{"compound": "Cs₂Cu₃HfF₁₂ (cesium copper hafnium fluoride)", "space_group": "R-3m, #166", "method": "r2SCAN shifted to the HSE06 gap", "real part of the refractive index at 589 nm with the electric field perpendicular to c": 1.51, "refractive index at 589 nm for light polarized along c": 1.44}
{"compound": "Ca₃CrN₄ (calcium chromium nitride)", "space_group": "Pnma, #62", "method": "r2SCAN shifted to the HSE06 gap", "n_a(589 nm)": 2.75, "refractive index for 589 nm light polarised parallel to the b-axis": 2.81, "refractive index at 589 nm for light polarized along c": 2.68}
{"compound": "Fr₂MoOCl₅", "space_group": "I4mm, #107", "method": "r2SCAN+U+rVV10 shifted to the HSE06 gap", "real part of the refractive index at 589 nm with the electric field perpendicular to c": 1.90, "refractive index at 589 nm for light polarized along c": 1.93}
{"compound": "C₃₀H₂₂Cl₂CuN₂O₁₂", "space_group": "P-1, #2", "method": "r2SCAN+rVV10 shifted to the HSE06 gap", "index of refraction at 34° to the b-axis for a wavelength of 589 nm": 1.56, "index of refraction at 589 nm for light polarized perpendicular to the ab-plane": 1.93, "refractive index at 589 nm in a direction 41° from the a axis": 2.05}
{"compound": "Tm₂S₂ICl", "space_group": "Pmm2, #25", "method": "r2SCAN+rVV10 shifted to the HSE06 gap", "n_a(589 nm)": 2.27, "refractive index for 589 nm light polarised parallel to the b-axis": 2.28, "refractive index at 589 nm for light polarized along c": 2.17}
{"compound": "ScSbO₄", "space_group": "C2/c, #15", "method": "r2SCAN shifted to the HSE06 gap", "refractive index for 589 nm light polarised parallel to the b-axis": 2.04, "n at 589 nm along the indicatrix axis 53° from the crystallographic c axis": 2.05, "refractive index at 589 nm in a direction 12° from the a axis": 2.11}
{"compound": "NiCo₂Mn₃(PO₄)₆", "space_group": "P1, #1", "method": "r2SCAN+U shifted to the HSE06 gap", "index of refraction at 57° to the b-axis for a wavelength of 589 nm": 2.21, "refractive index at 589 nm in a direction 57° from the a axis": 2.22, "index of refraction at 35° to the b-axis for a wavelength of 589 nm": 2.32}
{"compound": "BiMnCl6", "space_group": "C2", "method": "r2SCAN+U+rVV10 shifted to the HSE06 gap", "refractive index at 589 nm for light polarized nearly perpendicular to the ab plane": 1.87, "refractive index for 589 nm light polarised parallel to the b-axis": 2.06, "refractive index at 589 nm in a direction 4° from the a axis": 2.18}